Calculated properties

## bare Ni(111), band of the symmetric Mo-O stretch of O bonded to Mo and Ni (one mode per cell) at the reacting site after the step MoO2Cl2 → MoO2Cl* + Cl*, 0.8 nm² cell
r2SCAN+rVV10 results
remark: such values missed their lab check in r2SCAN+rVV10; the product may have lower forms
harmonic vibrational frequency: 839 1/cm

## (001)Si/SiO2 structure at 1.5% equibiaxial compressive strain, Si vacancy (charge -2; 7.7 Å into the Si from the interface; nearest its centre are Si at 1.1 Å, Si at 2.1 Å and Si at 2.1 Å) in a stack
PBEsol on HSE06 geometries results
remark: atoms' shifts narrowly missed their lab check; one small model of the interface
defect-induced initial-state Si 2p binding-energy shift for one atom 3.5 Å from the defect center (lower-valued of 2 site types at that distance): -0.73 eV
defect-induced chemical shift of the silicon 2p binding energy (initial state, one atom, higher-valued of 2 environments at 3.5 Å from the defect centre): -0.32 eV
average initial-state Si 2p BE shift due to the defect for 2 atoms 3.6 Å from its center: -0.39 eV
average initial-state Si 2p BE shift due to the defect for 5 atoms 3.8 Å from its center: -0.62 eV
defect-induced initial-state Si 2p core-level shift for one atom 3.9 Å from the defect center: -0.68 eV
defect-induced initial-state Si 2p core-level shift for one atom 4.3 Å from the defect center: -0.48 eV

## third transition state in the aqueous cleavage of the Si-O bond of Si(OH)2-O in the ring Si(OH)2O(SiH2O)4 (a cluster model of SiO2) by HF with H3PO4, 3 further explicit waters, etchant at 1 mol/L, its parts already together, associative path; at this point: Si-O breaks
ωB97M-V/SMD//B3LYP-D4 results
WBI(Si–O_leaving): 0.19
central Si atomic charge (IAO): 1.97 e
partial charge on the leaving oxygen from intrinsic atomic orbital analysis: -0.87 e

## an extra Au atom in amorphous Ru72B28, relaxed from the largest voids, mean over sites
PBEsol on r2SCAN geometries results
remark: not checked against measurements; a learned potential made the glass; some hops end in hardly any well
E_sol(TS) of the lowest-barrier hop, ref. bulk Au: 4.34 eV

## a-GaZnO (Ga:Zn = 1:2), O atom (bonded to 1 Ga and 2 Zn; 2.99 Å from the defect) at an O vacancy (charge +2; the missing O was bonded to 1 Ga and 2 Zn; nearest metals Zn at 2.4 Å, Ga at 2.4 Å, Zn at 3.0 Å, Zn at 3.2 Å and Zn at 3.5 Å)
r2SCAN results
remark: not checked against measurements; a learned potential made the glass; without the cell's charged background, about 0.2 eV higher per unit of positive charge; with the core hole its sign may differ
O 1s binding energy shift without final-state effects, relative to the O average in the defect-free film: 0.50 eV
initial-state ΔBE(O 1s) vs. the same atom without the defect: 0.70 eV

## missing arsenic atom near the interface of In0.5Al0.5As coherently grown on In0.5Ga0.5As(001), 0.7 Å into the In0.5Ga0.5As from interface 1, at a site bonded to 1 Al + 1 Ga + 2 In
HSE06 results
remark: one site in one model; one charge is only metastable; this method missed its lab check
energy of the +3/+2 transition level relative to the valence-band edge of In0.5Ga0.5As: -0.01 eV
depth of the (+3/+2) level below the In0.5Ga0.5As conduction band minimum: 0.53 eV
energy of the +3/+2 transition level relative to the valence-band edge of In0.5Al0.5As: 0.21 eV
depth of the (+3/+2) level below the In0.5Al0.5As conduction band minimum: 1.12 eV
energy of the +3/+1 transition level relative to the valence-band edge of In0.5Ga0.5As: -0.30 eV
depth of the (+3/+1) level below the In0.5Ga0.5As conduction band minimum: 0.81 eV

## Ir(111), with a quarter layer of O in fcc hollows (2×2), band of the C-C stretch of CH bonded to two C and Ru (the lower in wavenumber of 2 such; one mode per cell) at the reacting site after the step RuCp2 → Ru(C5H5)* + C5H5*, 1.0 nm² cell
PBEsol results
remark: such values missed their lab check in r2SCAN+rVV10; the product may have lower forms
harmonic vibrational frequency: 1113 1/cm

## a-Al2SiO5, reaction Si-O + H2 → Si-H + H-O of one molecule with one Si-O bond, local environment of one typical 1.64 Å bond: 4 O around the attacked Si, 1 Si and 2 Al around the leaving O, whose remaining bonds make 128° and 132° with that bond
r2SCAN+rVV10 results
remark: a learned potential made the glass
zero-point energy correction to the pre-reaction complex energy (relative to the free gas and the empty glass): 0.12 eV

## free-standing monolayer 1T-PtSe2 with one Pt vacancy and one adsorbed Re atom
HSE06+rVV10 on r2SCAN+rVV10 geometries results
remark: the same calculation in r2SCAN+rVV10 missed its lab check; the top is a crossing of two electronic states
penetration transition-state energy vs. free atom: -2.45 eV

## wurtzite GaN (P63mc), B on Ga's site next to Fe on Ga's site, charge 0, spin 5/2, about C1 symmetry, nucleus: Fe with 4 N at 1.95 to 2.02 Å, part of the defect and with the most spin
DD-PBE0 on HSE06 geometries results
local spin population from Voronoi analysis: 4.070 electrons

## SiH3SiH2 adsorbed on Si-terminated Mo3Si(110) precovered with 8.9 Cl per nm², 1.35 nm² cell
optB88-vdW//rev-vdW-DF2 results
remark: the same calculation in rev-vdW-DF2 missed its lab check on clean surfaces; the layer rearranges into a higher form than its reference, and a lower one may exist
formation energy relative to SiH4(g) and H2(g): 0.72 eV

## O on N's site with added H near the interface of Al2O3 on GaN(0001), 4.1 Å deep in GaN, interface 1, Ga-face (0001) GaN/Al2O3
HSE06 results
remark: one site in one model; shallow levels aren't counted; the passivant doesn't stay bonded at the defect; its depth differs with its charge
energetically favoured charge state with E_F at the top of the GaN valence band: 2 e
stable charge state at the CBM of GaN: 0.00 e

## 2H-WSe2, P–Ta defect pair (PSe–TaW), 2H polytype, at the measured lattice, charge 0, Cs symmetry, local vibrational mode: the 2nd highest of 3
r2SCAN results
harmonic frequency: 363 1/cm

## orthorhombic titanium silicide TiSi (Pnma, no. 62), Be impurity, chemical-potential range limited by precipitation of the pure elements or by vacancies forming spontaneously, without other compounds as competing phases
RPBE on r2SCAN geometries results
remark: the same calculation in r2SCAN missed its lab check
activation energy for Si-vacancy-mediated diffusion at equilibrium under Ti-rich conditions, referenced to the most stable site: 3.71 eV
equilibrium E_a for Si-vacancy-assisted diffusion from the ground-state site, Si-rich: 5.19 eV

## amorphous In-Ga oxide (In:Ga = 1:5), Ga atom (bonded to 4 O at 1.78 to 1.88 Å), defect-free, quenched sample 6
HSE06 on r2SCAN geometries results
remark: such values missed their lab check; a learned potential made the glass
C_Q(⁷¹Ga): -16.8 MHz

## (Sr, Ta) co-doped rutile TiO2 with 1 Sr and 2 Ta on Ti sites in 16 formula units, most stable configuration found, cell and ions fully relaxed, P1 symmetry, ideal rutile axes (a ≤ b)
r2SCAN+rVV10 results
remark: not checked against measurements; the rutile cell can't hold a distortion that may lower it; undoped rutile TiO2 comes out much too soft; includes local shifts around the defects
average Ti polar off-centering along a: 0.048 angstrom
polar displacement parallel to b averaged over titanium sites: 0.023 angstrom
avg. Ti polar shift ∥ c: 0.051 angstrom